DFT results

Mo in place of one Si atom 3.1 Å below the Ni-terminated δ-Ni2Si(100) surface (axes b < a < c) was studied in rev-vdW-DF2, where its vertical offset of Mo above the highest atoms of the clean substrate equals -2.95 Å, its deviation of the molybdenum atom from the regular lattice position equals 0.13 Å, its distance between Mo and the closest Ni atom equals 2.40 Å, its net Bader charge of Mo equals 0.68 e and its maximum displacement of the host atoms equals 0.13 Å.

the NiSi(111) slab with one Mo atom substituted at the Ni site 1.7 Å below its Ni/Si-terminated surface (lattice parameters b < a < c) was studied in rev-vdW-DF2, where its vertical offset of Mo above the highest atoms of the clean substrate equals -1.55 Å, its deviation of the molybdenum atom from the regular lattice position equals 0.17 Å, its distance between Mo and the closest Si atom equals 2.40 Å, its distance between Mo and the closest Ni atom equals 2.70 Å, its net Bader charge of Mo equals -0.02 e and its maximum displacement of the host atoms equals 0.30 Å.